Computed values

formula	symmetry	case	theory	remark	result
ZrB2	P6/mmm	W migration by the interstitial mechanism	optB86b-vdW on r²SCAN geometries	not checked against measurements; may not be converged with the cell's size; a lower path may be missing	formation energy of the highest transition state for W migration, referenced to bulk W 14.68 eV
gaseous BH	-	name: boron monohydride	ωB97M-V without VV10//ωB97X-D3(BJ)	not checked against measurements	electronic contribution to the mean static polarizability 3.45 Å3
an O vacancy near the interface of amorphous HfO2 on amorphous In2O3	-	3.0 Å into the amorphous HfO2 from interface 2, at a site bonded to 3 Hf	r²SCAN	one site in one model; shallow levels aren't counted; a lower structure may be missing	Fermi-level-independent charge state in the band gap of amorphous In2O3 2 e
amorphous InGaZnO_x (In/Ga/Zn molar ratio 2/1/1)	-	Ga atom (bonded to 6 O; 3.99 Å from the defect) at an O vacancy holding one H (charge -1; as H on metal; the missing O was bonded to 3 In and 1 Zn; nearest metals Zn at 1.9 Å, In at 2.2 Å, In at 2.2 Å, In at 2.8 Å and Zn at 3.5 Å)	HSE06 on r²SCAN geometries	such values missed their lab check; a learned potential made the glass; it may ionize in a larger cell; metals trap two of the electrons, and in HSE06 such forms are almost never as stable as charge +1; the sign means little, as η is near 1	gallium-71 quadrupolar coupling C_Q 6.7 MHz
isolated neutral Ta–W atom pair	-	lowest potential curve found, separated-atom asymptote set to zero	scalar-relativistic PBE0	not checked against measurements	interaction energy ΔE_int at 1 Å 258.2 eV
adsorbate-free monoclinic HfO2(-111)	-	band of the symmetric C-H stretch of CH3 bonded to Si (3 modes per cell) at the reacting site after the step SiMe3(NMe2) → SiMe3* + NMe2*, simulation cell of 1.3 nm²	r²SCAN+rVV10	the product may have lower forms	mean length of the bonds involved in the stretch 1.095 angstrom; bond-projected interatomic force constant in Cartesian coordinates 29.8 eV/Å²
GaEt3 adsorbed on TiN(111), with a full layer of O in the places of the next N, and H on one O in three	-	undissociated, 1.08 molecules/nm²	r²SCAN+rVV10	an idealized termination	distortion energy of the surface on adsorption 0.15 eV; E(adsorbate in adsorbed geometry) − E(relaxed free adsorbate) 0.56 eV; interaction energy between the distorted adsorbate and distorted surface -1.90 eV; nonlocal dispersion component of E_ads -0.62 eV
amorphous InGaZnO4	-	O atom (neighbours Ga at 1.85 Å (which has 4 O), Ga at 1.89 Å (4 O), In at 2.15 Å (6 O); 2.51 Å from the defect) at an O vacancy (charge +2; the missing O was bonded to 2 Ga and 1 Zn; nearest metals Zn at 1.6 Å, Ga at 2.3 Å, Ga at 2.3 Å, Ga at 2.6 Å and Ga at 3.2 Å)	LAK ΔSCF on r²SCAN geometries	not checked against measurements; a learned potential made the glass; without the cell's charged background, about 0.2 eV higher per unit of positive charge	O 1s XPS binding energy shift vs. the mean over O atoms in the defect-free film 0.80 eV
gas-phase insertion reaction of SiH2 with AlH(CH3)2 giving AlH(SiH2CH3)(CH3)	-	-	CCSD(T)//ωB97X-D3(BJ)	-	ΔH_rxn at 298 K -215.4 kJ/mol
wet-chemical oxidation of the Ge-H bond in GeH(GeH3)2-H (cluster model for Ge) with an aqueous H2O2 solution	-	4 additional explicit water molecules, 1 M etchant, single-step oxidation	LC-ωPBE-D3(BJ)/SMD//B3LYP-D4	this method missed its lab check; the change with temperature is unreliable; B3LYP-D4 and ωB97M-V disagree, so the saddle may be misplaced; ωB97M-V's barriers for Ge and SiGe are far above those from measured etch rates	log10(k_Eyring/s⁻¹) per bond at 80 °C with 1 mol/L etchant -15.0
ZnYGe	P63/mmc	r2SCAN lattice parameters and atomic positions	PBEsol + Boltzmann transport with a constant mean free path	not checked against measurements	Δρ⊥/ρ0 (orbital, averaged over three axes, Bλ = 100 T·nm) 1.5 %; Δρ⊥/ρ0 (orbital, averaged over three axes, Bλ = 1000 T·nm) 43 %; longitudinal orbital MR ratio [ρ(B) − ρ(0)]/ρ(0) at Bℓ = 100 T nm, three-axis mean 0.35 %; longitudinal orbital MR ratio [ρ(B) − ρ(0)]/ρ(0) at Bℓ = 1000 T nm, three-axis mean 4.2 %
BH2OH* fragmentation step giving BH2* + OH* on an W(110) slab	-	-	rev-vdW-DF2	not checked against measurements	surface reaction energy ΔE, each adsorbate in its own cell -0.18 eV